When ordered Cs0.5Li0.5Au in #122 is calculated with r2SCAN, the total magnetic moment per atom is 0.00 μB per atom.

We ran r2SCAN on Y3Sn in #194 and found that its total magnetic moment per atom is 0.59 μB per atom.